Simulation summary

| compound | case | theory | remark | result |
|---|---|---|---|---|
| Zr monomer at an A step (square microfacet) on Re(0001) | - | RPBE | - | energy change on moving from the terrace to the foot of the step -1.017 eV |
| the reaction Ru(cyclo[CH2CHCHCHCHCH])(C6H6)* → Ru(C6H6)* + cyclo[CH2CHCHCHCHCH]* on Al/Ru-terminated RuAl(110) | - | optB88-vdW//rev-vdW-DF2 | the same calculation in rev-vdW-DF2 missed its lab check; an adsorbate's ring lies on the surface, and has nearly left its metal | E_a from the adsorbed reactant 0.39 eV |
| hydroxylated monoclinic HfO2 (001) slab, 7.6 bridging OH per nm² | etch step *Hf + *OH + HF(g) + HF(g) → *Hf-F + HF(g) + H2O(g) (HF turning OH into H2O, with a second HF as the proton's relay), surface unit cell of 1.06 nm² | RPBE//r2SCAN+rVV10 | not checked against measurements; a better way to the gas may need less | energy to desorb both gaseous products 0.73 eV |
| bromellite (beryllium oxide) | oxygen monovacancy, spin state with total moment 1 μB for defect charge -1 and 0 μB for defect charge -2 | HISS | one charge is never the lowest (negative U) | ΔQ in the one-dimensional configuration coordinate diagram (-1/-2) 3.47 amu^½ Å; maximum atomic displacement between charge states -1 and -2 0.58 Å |